First-principles data

crystal; case; functional; remark; nuclear quadrupole coupling constant C_Q of ⁶⁷Zn [MHz]; asymmetry parameter η of the electric field gradient tensor
amorphous InGaZnO4 of low density (5.24 g/cm³); Zn atom (bonded to 4 O at 1.90 to 2.07 Å), defect-free, quenched sample 4; DFT-r2SCAN; "such values missed their lab check; a learned potential made the glass"; 16.1; 0.33